Calculated properties

We ran r2SCAN+U on Cs₂Cu₃O₃Tl (I4̄, No. 82) and found that its density is 5.64 g/cm³ and its energy above competing phases is 43 meV/atom.

When MoNb₂OZr₃ (Fd3̄m, No. 227) is calculated with PBEsol, the net moment is 0.0 μB/atom.

We ran r2SCAN on the Al₈AsCa₁₂Sb₁₅ (102) surface (Pm, No. 6) and found that its surface energy is 0.6 J/m2.

We ran r2SCAN on the (111) surface of Ba2Si3O6(TeO3)2 (P213) and found that its surface energy is 0.9 J/m2.

We ran HSE06 on Mg3HgTe4 (P-43m) and found that its computed band gap is 2.0 eV.

We ran HSE06 with spin-orbit coupling where it matters, at 300 K on ordered W₀.₅Mo₀.₅S₄ (Amm2, No. 38) (carriers: holes) and found that its density-of-states mass of the holes in HSE06 is 1.36 mₑ.

We ran r2SCAN+D4 on HLa₂O₂P (Cm, No. 8) and found that its energy of formation is -2.5 eV/atom.

We ran r2SCAN+rVV10 on Ga₄Sb₂SeSn (I4̄2m, No. 121) and found that its density is 5.44 g/cm³, its energy above competing phases is 47 meV/atom and its cohesive energy is 3.21 eV/atom.

We ran PBEsol on Ba₅Tl₃ (P6₃/mcm, No. 193) and found that its density is 6.42 g/cm³, its energy above competing phases is 57 meV/atom and its states at Fermi level is 1.05 per eV per atom.

When BeCl₂GeS₂ (I4̄2d, No. 122) is calculated with r2SCAN, the energy of formation is -1.0 eV/atom.

When Br₂MnPbS (Cmcm, No. 63) (wavelength: 193) is calculated with HSE06 with independent particles, at long wavelengths, the long-wave refractive index by independent particles on HSE06's bands is 2.33 and the long-wave birefringence by independent particles on HSE06's bands is 0.049.

When GeHgRb₂ (Cmcm, No. 63) is calculated with r2SCAN, the bulk modulus is 16 GPa.

We ran r2SCAN on NTa₂ (P4₂/mnm, No. 136) and found that its density is 15.40 g/cm³, its energy above competing phases is 157 meV/atom, its cohesive energy is 7.78 eV/atom and its states at Fermi level is 0.65 per eV per atom. In experiments on NTa2 (P63/mmc), the cohesive energy is 7.98 eV per atom (atomization enthalpy at 298 K, thermochemical cycle). In experiments on NTa2 (hexagonal), the density is 15.78 g/cm³.

When the AsI₃Zn₃ (010) surface (Pmm2, No. 25) is calculated with r2SCAN+rVV10, the ionization energy is 6.5 eV.

When O₆TiV₂ (P4₂/mnm, No. 136) is calculated with r2SCAN, the density is 4.54 g/cm³, the energy above competing phases is 38 meV/atom and the cohesive energy is 6.28 eV/atom.

When AgGeLiMgTe₄ (I4̄, No. 82) is calculated with HSE06, the computed least direct gap is 1.73 eV.

When AlF₂O₆V₃ (Pmma, No. 51) (temperature: 300) is calculated with HSE06, the share of the heat-carrying phonons' scattering that is by four-phonon collisions at 300 K by the Boltzmann equation in HSE06 is 5.6 % and the free path beyond which half of the heat is carried at 300 K by the Boltzmann equation in HSE06 is 25.3 nm.

When Cu₃Si₂ (R3̄m, No. 166) is calculated with r2SCAN, the computed band gap is 0.0 eV.

We ran HSE06 on CaAl2SiS6 (P1) and found that its computed least direct gap is 4.27 eV.

When Al₅Se₈ (R3̄m, No. 166) is calculated with r2SCAN+rVV10, the volume is 22 Å³/atom.

We ran Boltzmann transport at a constant relaxation time (r2SCAN's bands fitted to HSE06's, with spin-orbit coupling) on ordered Sn₀.₇₅Ge₀.₂₅ (Pna2₁, No. 33) (temperature: 300, bands: hse06, doping: 20) and found that its Seebeck coefficient with 10²⁰ holes per cm³ at 300 K from the bands alone is 62 μV/K, its conductivity mass with 10²⁰ holes per cm³ at 300 K is 0.44 mₑ and its complexity factor with 10²⁰ holes per cm³ at 300 K is 1.1.

We ran r2SCAN on O₅SrTi₂ (Cmmm, No. 65) and found that its net moment is 0.0 μB/atom.

We ran r2SCAN+rVV10 on Be₃CdSe₄ (Pmn2₁, No. 31) and found that its volume is 19 Å³/atom.

We ran r2SCAN on BCa₃Sb (Pm3̄m, No. 221) and found that its density is 3.09 g/cm³, its energy above competing phases is 416 meV/atom, its cohesive energy is 3.34 eV/atom and its states at Fermi level is 0.41 per eV per atom.